Within r2SCAN ΔSCF on r2SCAN+rVV10 geometries, a surface W atom (bonded to 10 W, and to C and Ru of the adsorbate; 0.1 Å above the adsorbate-free surface's top heavy atom) beside reacted tricarbonyl(1,3-cyclohexadiene)ruthenium (split into C8H8O2Ru (on W) and CO (on W)) on clean W(110) surface (coverage 0.88 × 10¹⁴ cm⁻²) (remark: its lab check passed, but had no case like this; other products may be lower) is found to have a core-level W 4f7/2 binding energy (from the Fermi level, calibrated to one measured line) of 31.39 eV, a core-level W 4f7/2 binding-energy shift (relative to the substrate's own line) of 0.00 eV, an initial-state part of the W 4f7/2 shift (relative to the substrate's own line) of 0.01 eV and a final-state (screening) part of the W 4f7/2 shift (relative to the substrate's own line) of -0.01 eV.